{"formula": "KBa3Sb2BO3", "sg": "P-6m2", "xc": "HSE06", "net magnetic moment μ [μ_B/atom]": 0.00}
{"formula": "Sr4Pd", "sg": "Cmmm", "xc": "r2SCAN+rVV10", "net magnetic moment μ [μ_B/atom]": 0.07}
{"formula": "La2AgSbO6", "sg": "P21/c", "xc": "r2SCAN", "net magnetic moment μ [μ_B/atom]": 0.00}
{"formula": "Ag15CuTa15NbO48", "sg": "P1", "xc": "r2SCANh", "net magnetic moment μ [μ_B/atom]": 0.00}
{"formula": "MgVRh2", "sg": "Fm-3m", "xc": "r2SCAN", "net magnetic moment μ [μ_B/atom]": 0.00}
{"formula": "Pt2BiSb", "sg": "Pbcm", "xc": "r2SCAN+rVV10", "net magnetic moment μ [μ_B/atom]": 0.00}
{"formula": "TaSiTe", "sg": "P4/nmm", "xc": "r2SCAN", "net magnetic moment μ [μ_B/atom]": 0.00}
{"formula": "KUVO6", "sg": "P21/c", "xc": "r2SCAN", "net magnetic moment μ [μ_B/atom]": 0.00}